DFT results

At the HSE level, AuHg2GaTe4 in I-42m shows a volume per atom of 33 Å3/atom.